{"compound": "wurtzite GaN", "space_group": "P63mc", "system": "Fe on Ga's site next to interstitial Be, charge +2, Cs symmetry, atom: the defect's Be, with 3 N and 6 Ga as neighbours", "method": "r2SCAN", "single-atom spring constant k_max along the stiffest direction with all other atoms clamped [eV/Å²]": 18.6, "intermediate principal value of the onsite force-constant tensor Φii (all other atoms clamped) [eV/Å²]": 17.2, "lowest eigenvalue of the single-atom Hessian (all other atoms frozen) [eV/Å²]": 8.23}
{"compound": "transfer of one Si atom from adsorbed SiC(CH3)(NCH3)2 to the Co(0001) surface to leave adsorbed Me-amd", "system": "Me-amd: N,N'-dimethylacetamidinate", "method": "RPBE//rev-vdW-DF2", "remark": "not checked against measurements", "ΔrE for separately adsorbed species [eV]": -1.13}
{"compound": "HCOOH* → COOH* + H* step on an Ru(0001) slab with 1.9 chd per nm² already adsorbed", "system": "1.59 nm² cell, chd: 1,3-cyclohexadiene", "method": "RPBE//rev-vdW-DF2", "remark": "any barrier to entering the layer is left out", "saddle-point energy with respect to the gaseous reactant [eV]": 0.56}
{"compound": "α-Al2O3(0001) slab with a fluorinated surface holding 10.2 F per nm²", "system": "reaction Al(THF)2* + 3 F* → Al vacancy + AlF3(THF)2(g) at a top Al atom (originally bonded to 3 F and 3 O), rebuilt surface structure, A_cell = 1.37 nm²", "method": "rev-vdW-DF2//r2SCAN+rVV10", "remark": "not checked against measurements; a state may be metastable; the surface has many rebuilt forms, and lower ones may exist", "energy cost of releasing the etch product from the surface into the gas phase [eV]": 4.23}
{"compound": "solid Mo(dmamp)2(NtBu)2", "system": "molecular crystal, SG P-1, 2 f.u./primitive cell, hypothetical packing modeled on the W analog", "method": "r2SCAN+rVV10//rev-vdW-DF2", "remark": "the same calculation in rev-vdW-DF2 missed its lab check on differences between like compounds; melting and decomposition are ignored", "base-10 logarithm of the vapor pressure in Pa at 25 °C": -4.6, "base-10 logarithm of the vapor pressure in Pa at 100 °C": -0.1, "base-10 logarithm of the vapor pressure in Pa at 150 °C": 2.1, "base-10 logarithm of the vapor pressure in Pa at 200 °C": 3.8, "sublimation temperature at 1 Torr vapor pressure [K]": 424}
{"compound": "α-cristobalite SiO2(101) surface with a single-silanol density of 4.9 nm⁻²", "system": "reaction O-Mn(C5H5)* + N2H4 → O-Mn(NHNH2)* + CpH (co-reactant's ligand exchange; following O-H* + MnCp2 → O-Mn(C5H5)* + CpH; the grafted Mn is bonded to one O and one OH of the surface), 1.63 nm² supercell", "method": "HSE06-D3(BJ)//r2SCAN+rVV10", "remark": "r2SCAN+rVV10 missed its lab check on barriers; other bonds change too; the reference surface isn't in its lowest form", "backward barrier from the adsorbed products [eV]": 0.50, "overall activation energy, largest rise from any state to a later one, with desorption included [eV]": 1.45}
{"compound": "monoclinic HfO2", "space_group": "P21/c", "system": "C on Hf's site, neutral, C relaxed off the site, like an interstitial beside a vacancy", "method": "PBEsol (partly with r2SCAN force constants) + T-matrix", "remark": "not checked against measurements; the host's anharmonic force constants fit less well than usual", "lowest-lying phonon scattering resonance frequency, phase-shift derived, sharp or broad [THz]": 4.5}
{"compound": "Sb_3 on clean Si(100)-p(2×2) with buckled dimers", "system": "putative global minimum, unreacted with the surface", "method": "PBEsol", "remark": "the same calculation in r2SCAN+rVV10 missed its lab check; the intact adatom is only metastable", "binding energy per atom relative to isolated adatoms (positive = bound) [eV]": 0.22, "dissociation energy for loss of one atom as an isolated adatom [eV]": -0.67}
{"compound": "SiHCl2 on Co/Si-terminated CoSi(100) with 8.5 preadsorbed Cl atoms/nm²", "system": "supercell area of 1.17 nm²", "method": "rev-vdW-DF2", "remark": "this method missed its lab check on clean surfaces; the surface itself rearranges", "E_f [HCl(g)/SiH4(g)/H2(g) reference] [eV]": -0.97}
{"compound": "(0001) twin boundary in WC-type TaN", "system": "0 K tensile test along the boundary normal without Poisson contraction, 16-site bicrystal, smallest width 2.9 Å, boundary separation 11 Å, cutoff energy 520 eV, strain referenced to the pristine bicrystal length, tensile positive", "method": "PBEsol", "remark": "not fully relaxed", "normal stress at 21% strain [GPa]": 57.9}
{"compound": "Si-terminated fluorite CoSi2(111) / 4 atomic planes of hcp Ti(0001) / Si-terminated fluorite CoSi2(111) junction", "system": "bottom/middle/top, surface cell ratio 7:12:7, ε_max = 1.5%, in-plane rotation of close-packed rows between adjacent crystals 11° (lower interface), 11° (upper interface), leads co-oriented", "method": "r2SCAN + Landauer transport", "remark": "this method missed its lab check on sharp joins of pure metals; an idealized interface; a layer is distorted or partly rebuilt", "spin-resolved specific resistance (spin up) [fΩ m²]": 9.27, "spin-down specific resistance [fΩ m²]": 9.39}
{"compound": "amorphous ternary oxide containing indium and zinc in a mole ratio of 1 to 2", "system": "Zn atom (neighbours O at 1.93, 1.95 and 1.98 Å; H at 1.65 Å; nearest metal Zn at 2.77 Å; 1.65 Å from the defect) at interstitial H (charge -1; as H on metal; nearest metals Zn at 1.7 Å, In at 2.0 Å, Zn at 2.7 Å, In at 2.8 Å and Zn at 2.9 Å)", "method": "r2SCAN", "remark": "such values missed their lab check; a learned potential made the glass; usually not the lowest form at this charge; includes a lasting rearrangement of the glass", "zinc-67 quadrupolar coupling C_Q [MHz]": 13.2, "EFG asymmetry parameter η": 0.10}
{"compound": "six-coordinate site of α-AlF3(01-12)", "system": "ligand transfer F* + SiBr4 → Br* + SiFBr3, which hands Br to a top Al atom (originally bonded to 6 F), 1.92 nm² supercell", "method": "RPBE//r2SCAN+rVV10", "remark": "r2SCAN+rVV10 missed its lab check on barriers; the saddle may be that of another motion", "activation energy from the initial state [eV]": 0.84, "TS energy relative to separated reactants [eV]": 1.23, "backward barrier from the adsorbed product state [eV]": 0.62}
{"compound": "amorphous HfO2 on an amorphous In2O3 substrate", "system": "O atom (bonded to 2 In at 2.13 to 2.15 Å and 2 Hf at 2.18 to 2.25 Å; 2.3 Å from the defect's centre; 0.3 Å into the amorphous In2O3 from the interface) at an O vacancy (charge +2; 1.3 Å into the amorphous In2O3 from the interface) in a stack", "method": "r2SCAN ΔSCF on HSE06 geometries", "remark": "atoms' shifts narrowly missed their lab check; one small model of the interface; includes a wider rearrangement of the stack", "oxygen 1s binding energy minus its average over the interior of the amorphous In2O3 lacking the defect [eV]": 0.75}
{"compound": "amorphous Ga-Zn oxide (Ga:Zn = 5:1)", "system": "Ga atom (with a share of the trapped electrons; neighbours O at 1.87, 1.88 and 1.93 Å; nearest metal Ga at 2.40 Å; 1.57 Å from the defect) at an O vacancy (charge 0; the missing O was bonded to 3 Ga; nearest metals Ga at 1.4 Å, Ga at 1.6 Å, Ga at 2.6 Å, Ga at 3.3 Å and Ga at 3.3 Å)", "method": "LAK on r2SCAN geometries", "remark": "such values missed their lab check; a learned potential made the glass; includes a lasting rearrangement of the glass", "⁷¹Ga quadrupolar coupling constant C_Q [MHz]": -28.4, "EFG asymmetry parameter η": 0.69}
{"compound": "bare Ta(110) following chlorine adsorption, 4.3 × 10¹⁴ cm⁻² Cl added", "system": "removal of one surface atom as Ta(g), 0.92 nm² supercell", "method": "RPBE//r2SCAN+rVV10", "remark": "not checked against measurements; an upper bound", "removal energy of the most easily removed site found, with surface species providing any ligands [eV]": 8.38}